Simulation summary

Calculations on the band of the bend of OH bonded to Si (mixed with the Si-O stretch of OH bonded to Si; motion of the slab's own bonds; the higher in wavenumber of 2 such; one mode per cell) at the reacting site after the step Mo(CO)6 → Mo(CO)5* + CO on hydroxylated α-cristobalite SiO2(101) (single silanols, 4.9 OH/nm²) (1.6 nm² cell) with GGA-PBEsol (remark: such values missed their lab check in r2SCAN+rVV10; the product may have lower forms) yield a ν̃_harm of 982 1/cm.